MgZr2N3 in No. 62
functional: r2SCAN
bulk modulus B_0: 230 GPa

La(CN2)Br in No. 11
functional: r2SCAN
E_f: -1.32 eV atom⁻¹

LiSr2ReN4 (1 0 -1) surface in No. 11
functional: r²SCAN+rVV10
ionization potential (IP): 3.05 eV

trinickel tetrasulfide (Ni3S4) in No. 227
functional: r2SCAN
bulk modulus B_0: 101 GPa

α-Ta2C in P-3m1
functional: Eliashberg theory (on r²SCAN's linear response, with PBEsol's spin-orbit correction)
Sommerfeld constant from r2SCAN with any spin-orbit coupling correction included: 1.68 mJ/(mol K²)
anisotropic Eliashberg Tc with the r2SCAN functional (incl. SOC correction, if any): 0.0 K
λ: 0.18
superconducting critical temperature T_c (isotropic Migdal–Eliashberg, r2SCAN, with any spin–orbit coupling correction): 0.0 K
product λ⟨ω²⟩ of EPC constant and mean square phonon frequency in r2SCAN, with any SOC correction: 245 meV²
logarithmic average phonon frequency ω_log: 20.9 meV

BaNd2Mn2O7 in I4/mmm
functional: r2SCAN
ρ: 6.90 g/cm3
ΔE vs. competing phases: 5 meV atom⁻¹
DOS at the Fermi level: 0.08 per eV per atom

Hf9Cr4Fe in No. 194
functional: r2SCAN
bulk modulus B_0: 104 GPa

SrBi2O6 in No. 162
functional: Boltzmann equation in r²SCAN+rVV10
relative coherence contribution to the lattice thermal conductivity at 300 K (BTE, r2SCAN): 2.50 %
ratio of κ_L in the most conductive direction to that in the least conductive at 300 K (Boltzmann transport, r²SCAN): 1.83
smallest principal value of the lattice thermal conductivity tensor at 300 K from the Boltzmann transport equation with r²SCAN: 4.16 W/(m·K)
r2SCAN BTE mode-averaged phonon linewidth normalized by frequency at 300 K: 1.27 %
orientation-averaged phonon thermal conductivity at 300 K from r²SCAN Boltzmann transport calculations: 6.46 W/(m·K)

AgZn2AlSe4 in No. 121
functional: r²SCAN+rVV10
a-axis lattice thermal conductivity at 300 K (r2SCAN, phonon BTE): 3.15 W/(m·K)
lattice thermal cond. κ_latt ∥ b (T = 300 K, r2SCAN, Boltzmann eq.): 3.15 W/(m·K)
c-axis lattice thermal conductivity at 300 K from the Boltzmann transport equation with r2SCAN: 2.70 W/(m·K)
phonon mean free path at which the normalized cumulative κ_L reaches 0.5 (BTE with r2SCAN, T = 300 K): 49.6 nm
κ_L (avg., isotopically pure, 300 K, r2SCAN-BTE): 3.04 W/(m·K)
relative weight of four-phonon processes in the scattering of heat-conducting phonons at 300 K (r2SCAN Boltzmann transport): 24.0 %

FeCo4Al3 in No. 123
functional: r2SCAN
remark: the magnetic order is undecided
magnetic moment: 0.68 Bohr magnetons per atom

NdThSb2 in I41/amd
functional: isotropic Eliashberg theory in r²SCAN
isotropic Eliashberg T_c (r2SCAN): 0.0 K

CuZn2AlS4 in No. 121
functional: r²SCAN+rVV10
E_f: -0.97 eV atom⁻¹

Ag2SiSe3 in No. 36
functional: r2SCAN
ρ: 5.38 g/cm3
ΔE vs. competing phases: 33 meV atom⁻¹
cohesive energy (E_coh): 3.32 eV atom⁻¹

Ga2Ge4O10(O2) in No. 2
functional: r²SCAN+rVV10
volume: 13.2 Å³/atom

B1 hafnium nitride
functional: r2SCAN
ρ: 13.82 g/cm3
ΔE vs. competing phases: 37 meV atom⁻¹
cohesive energy (E_coh): 7.52 eV atom⁻¹
DOS at the Fermi level: 0.30 per eV per atom
expt.: density = 14 g/cm³ (theoretical density), cohesive energy = 7.57 eV per atom (cubic, atomization energy from thermochemical data at 298 K)

NiSi3P4 in No. 121
functional: HSE06
calculated bandgap energy: 0.90 eV